DFT results

MACE-MPA-0 (machine-learned potential) predicts that In5As2Sb3 [R-3m] has a polycrystalline shear modulus in the Voigt-Reuss-Hill approximation of 18.93 GPa, a Hill Young's modulus E$_H$ of 50.40 GPa, an elastic modulus C$_{11}$ of 74.79 GPa, an elastic modulus C$_{12}$ of 34.97 GPa, an elastic modulus C$_{13}$ of 41.48 GPa and an elastic modulus C$_{33}$ of 63.63 GPa.

MACE-MPA-0 (machine-learned potential) predicts that EuIrPt [Imma] has a polycrystalline shear modulus in the Voigt-Reuss-Hill approximation of 57.70 GPa, a Hill Young's modulus E$_H$ of 153.3 GPa, a largest normal-mode wavenumber at the simulation cell's Brillouin-zone center of 178.9 cm-1, a ΔE$_{mix}$ vs. Fd$\bar{3}$m EuPt$_2$ and Fd$\bar{3}$m EuIr$_2$ of 31.51 meV atom⁻¹, a Hill-averaged Poisson ratio of 0.328 and a longitudinal wave velocity of the polycrystalline aggregate of 3.805 km s⁻¹.

PET-OMat-S (machine-learned potential) gives Zr$_3$PtPd$_2$Al$_3$ [P$\bar{6}$2m] (remark: doubtful: it relaxed to a cell whose proportions differ from the given one's by over 8%) a polycrystalline shear modulus in the Voigt-Reuss-Hill approximation of 33.77 GPa, a Hill Young's modulus E$_H$ of 93.68 GPa, an elastic modulus C$_{11}$ of 191.6 GPa, an elastic modulus C$_{12}$ of 86.39 GPa, an elastic modulus C$_{13}$ of 135.9 GPa and an elastic modulus C$_{33}$ of 146.1 GPa.

PET-OMat-S (machine-learned potential) gives Fe$_2$Al [I4$_1$/amd] (remark: doubtful: the cell is unstable against strain in DFT) a polycrystalline shear modulus in the Voigt-Reuss-Hill approximation of 39.90 GPa, a Hill Young's modulus E$_H$ of 109.1 GPa, an elastic modulus C$_{11}$ of 142.1 GPa, an elastic modulus C$_{12}$ of 136.7 GPa, an elastic modulus C$_{13}$ of 126.1 GPa and an elastic modulus C$_{33}$ of 169.9 GPa.

PET-OMat-S (machine-learned potential) gives Mo$_2$V$_3$Co [R$\bar{3}$m] a polycrystalline shear modulus in the Voigt-Reuss-Hill approximation of 55.44 GPa, a Hill Young's modulus E$_H$ of 152.6 GPa, an elastic modulus C$_{11}$ of 284.6 GPa, an elastic modulus C$_{12}$ of 154.2 GPa, an elastic modulus C$_{13}$ of 164.7 GPa and an elastic modulus C$_{33}$ of 312.2 GPa.

DFT (PBEsol) gives Al$_2$InGaN$_4$ [I$\bar{4}$] a polycrystalline shear modulus in the Voigt-Reuss-Hill approximation of 95.56 GPa, a Hill Young's modulus E$_H$ of 243.6 GPa, a ΔE$_{mix}$ vs. I$\bar{4}$2m In$_3$GaN$_4$ and I$\bar{4}$2m Al$_3$GaN$_4$ of 18.16 meV atom⁻¹, a Hill-averaged Poisson ratio of 0.274, an empirically predicted hardness H$_V$ of 14.43 GPa and a longitudinal wave velocity of the polycrystalline aggregate of 7.698 km s⁻¹.

PET-OMat-S (machine-learned potential) predicts that NaHgSe [C2/m] has a polycrystalline shear modulus in the Voigt-Reuss-Hill approximation of 3.83 GPa, a Hill Young's modulus E$_H$ of 10.21 GPa, a Hill-averaged Poisson ratio of 0.332, a longitudinal wave velocity of the polycrystalline aggregate of 1.685 km s⁻¹, a polycrystalline shear wave velocity of 0.846 km s⁻¹ and a Debye temperature from elastic constants of 89.67 K.

PET-OMAD-S (machine-learned potential) predicts that Ru$_4$Ir$_5$ [I4/mmm] has a polycrystalline shear modulus in the Voigt-Reuss-Hill approximation of 249.0 GPa, a Hill Young's modulus E$_H$ of 603.6 GPa, an elastic modulus C$_{11}$ of 698.4 GPa, an elastic modulus C$_{12}$ of 140.1 GPa, an elastic modulus C$_{13}$ of 211.3 GPa and an elastic modulus C$_{33}$ of 623.5 GPa.

PET-OMAD-S (machine-learned potential) predicts that CaPtZn3 [Cmcm] has a polycrystalline shear modulus in the Voigt-Reuss-Hill approximation of 20.16 GPa, a Hill Young's modulus E$_H$ of 55.75 GPa, a Hill-averaged Poisson ratio of 0.383, a longitudinal wave velocity of the polycrystalline aggregate of 3.667 km s⁻¹, a polycrystalline shear wave velocity of 1.599 km s⁻¹ and a Debye temperature from elastic constants of 204.5 K.

MEAM (force field) predicts that Co$_2$Cu$_5$ [I4/mmm] has a polycrystalline shear modulus in the Voigt-Reuss-Hill approximation of 57.24 GPa, a Hill Young's modulus E$_H$ of 152.6 GPa, an elastic modulus C$_{11}$ of 249.9 GPa, an elastic modulus C$_{12}$ of 72.62 GPa, an elastic modulus C$_{13}$ of 131.4 GPa and an elastic modulus C$_{33}$ of 204.6 GPa.

DFT (PBEsol) gives t-ZrO$_2$ a polycrystalline shear modulus in the Voigt-Reuss-Hill approximation of 74.59 GPa, a Hill Young's modulus E$_H$ of 197.8 GPa, an elastic modulus C$_{11}$ of 371.0 GPa, an elastic modulus C$_{12}$ of 224.1 GPa, an elastic modulus C$_{13}$ of 64.82 GPa and an elastic modulus C$_{33}$ of 307.5 GPa. In experiments on ZrO2 (P42/nmc), the Young's modulus is 207 GPa (tetragonal, ceramic). In experiments on ZrO2 (baddeleyite, P21/c), the shear modulus is 97 GPa.

PET-OMat-S (machine-learned potential) gives TiRh$_2$Fe [C2/m] a polycrystalline shear modulus in the Voigt-Reuss-Hill approximation of 83.71 GPa, a Hill Young's modulus E$_H$ of 214.8 GPa, an elastic modulus C$_{11}$ of 226.5 GPa, an elastic modulus C$_{12}$ of 106.6 GPa, an elastic modulus C$_{13}$ of 138.2 GPa and an elastic modulus C$_{33}$ of 288.9 GPa.

r2SCAN meta-GGA predicts that marcasite FeS$_2$ has a polycrystalline shear modulus in the Voigt-Reuss-Hill approximation of 136.3 GPa, a Hill Young's modulus E$_H$ of 316.2 GPa, a Hill-averaged Poisson ratio of 0.160, a longitudinal wave velocity of the polycrystalline aggregate of 8.268 km s⁻¹, a polycrystalline shear wave velocity of 5.259 km s⁻¹ and a Debye temperature from elastic constants of 723.4 K. Experiment gives FeS2 (phase not stated) a Debye temperature of 645 K (22 to 57 K, calorimetric, mean value fitted over temperature range). Experiment gives FeS2 (pyrite, Pa-3) a shear modulus of 125.7 GPa (298 K, Voigt-Reuss-Hill average), a Young's modulus of 286.8 GPa (298 K, average value), a Poisson's ratio of 0.15 (isotropic polycrystalline average), a longitudinal speed of sound of 7910 m/s and a transverse speed of sound of 5.18 km/s.

MACE-MPA-0 (machine-learned potential) predicts that FePtNi2 [Pm] has a polycrystalline shear modulus in the Voigt-Reuss-Hill approximation of 93.62 GPa, a Hill Young's modulus E$_H$ of 243.6 GPa, a Hill-averaged Poisson ratio of 0.301, a longitudinal wave velocity of the polycrystalline aggregate of 5.195 km s⁻¹, a polycrystalline shear wave velocity of 2.772 km s⁻¹ and a Debye temperature from elastic constants of 396.8 K.

PET-MAD-S 1.6 (machine-learned potential) gives Mg$_5$Se$_4$Te [I$\bar{4}$m2] a polycrystalline shear modulus in the Voigt-Reuss-Hill approximation of 17.02 GPa, a Hill Young's modulus E$_H$ of 45.33 GPa, an elastic modulus C$_{11}$ of 72.81 GPa, an elastic modulus C$_{12}$ of 24.15 GPa, an elastic modulus C$_{13}$ of 38.54 GPa and an elastic modulus C$_{33}$ of 56.46 GPa.

MACE-MPA-0 (machine-learned potential) gives HfNiGe$_2$ [Pmn2$_1$] a polycrystalline shear modulus in the Voigt-Reuss-Hill approximation of 32.03 GPa, a Hill Young's modulus E$_H$ of 87.06 GPa, a Hill-averaged Poisson ratio of 0.359, a longitudinal wave velocity of the polycrystalline aggregate of 3.861 km s⁻¹, a polycrystalline shear wave velocity of 1.810 km s⁻¹ and a Debye temperature from elastic constants of 239.5 K.

MACE-MPA-0 (machine-learned potential) predicts that Sc$_2$Ga$_3$AlN$_6$ [C2/m] has a polycrystalline shear modulus in the Voigt-Reuss-Hill approximation of 86.65 GPa, a Hill Young's modulus E$_H$ of 228.6 GPa, a Hill-averaged Poisson ratio of 0.319, a longitudinal wave velocity of the polycrystalline aggregate of 7.617 km s⁻¹, a polycrystalline shear wave velocity of 3.928 km s⁻¹ and a Debye temperature from elastic constants of 605.7 K.

MACE-MPA-0 (machine-learned potential) gives Sr$_3$Zn$_{11}$ [Immm] a polycrystalline shear modulus in the Voigt-Reuss-Hill approximation of 17.19 GPa, a Hill Young's modulus E$_H$ of 45.45 GPa and a Hill-averaged Poisson ratio of 0.322.

PET-OMat-S (machine-learned potential) predicts that Sr$_2$FeRuO$_6$ [Fm$\bar{3}$m] has a polycrystalline shear modulus in the Voigt-Reuss-Hill approximation of 78.68 GPa, a Hill Young's modulus E$_H$ of 199.6 GPa, a ΔE$_{mix}$ vs. Pm$\bar{3}$m SrFeO$_3$ and Pm$\bar{3}$m SrRuO$_3$ of -117.0 meV atom⁻¹, a Hill-averaged Poisson ratio of 0.269, a longitudinal wave velocity of the polycrystalline aggregate of 6.588 km s⁻¹ and a polycrystalline shear wave velocity of 3.705 km s⁻¹.

MACE-MPA-0 (machine-learned potential) predicts that AgAlO$_2$ [I$\bar{4}$2d] has a polycrystalline shear modulus in the Voigt-Reuss-Hill approximation of 22.83 GPa, a Hill Young's modulus E$_H$ of 63.55 GPa, an elastic modulus C$_{11}$ of 128.0 GPa, an elastic modulus C$_{12}$ of 92.07 GPa, an elastic modulus C$_{13}$ of 83.26 GPa and an elastic modulus C$_{33}$ of 115.0 GPa.

PET-MAD-S 1.6 (machine-learned potential) predicts that Ra2IBr7 [P1] has a polycrystalline shear modulus in the Voigt-Reuss-Hill approximation of 7.02 GPa, a Hill Young's modulus E$_H$ of 18.01 GPa, a largest normal-mode wavenumber at the simulation cell's Brillouin-zone center of 202.6 cm-1, a Hill-averaged Poisson ratio of 0.282, a longitudinal wave velocity of the polycrystalline aggregate of 2.116 km s⁻¹ and a polycrystalline shear wave velocity of 1.167 km s⁻¹.

MACE-MPA-0 (machine-learned potential) gives Ti$_8$PbSi$_3$N$_4$ [R$\bar{3}$m] a polycrystalline shear modulus in the Voigt-Reuss-Hill approximation of 77.18 GPa, a Hill Young's modulus E$_H$ of 200.9 GPa, an elastic modulus C$_{11}$ of 292.7 GPa, an elastic modulus C$_{12}$ of 106.7 GPa, an elastic modulus C$_{13}$ of 112.9 GPa and an elastic modulus C$_{33}$ of 269.5 GPa.

SevenNet-l3i5 (machine-learned potential) gives TiVSi$_4$ [C2/m] a polycrystalline shear modulus in the Voigt-Reuss-Hill approximation of 54.62 GPa, a Hill Young's modulus E$_H$ of 144.9 GPa, a Hill-averaged Poisson ratio of 0.327, a longitudinal wave velocity of the polycrystalline aggregate of 7.061 km s⁻¹, a polycrystalline shear wave velocity of 3.582 km s⁻¹ and a Debye temperature from elastic constants of 499.2 K.

PET-OMAD-S (machine-learned potential) gives Ag2SnS2Se [Cmc21] a polycrystalline shear modulus in the Voigt-Reuss-Hill approximation of 12.75 GPa, a Hill Young's modulus E$_H$ of 35.45 GPa, a Hill-averaged Poisson ratio of 0.390, a longitudinal wave velocity of the polycrystalline aggregate of 3.633 km s⁻¹, a polycrystalline shear wave velocity of 1.543 km s⁻¹ and a Debye temperature from elastic constants of 178.4 K.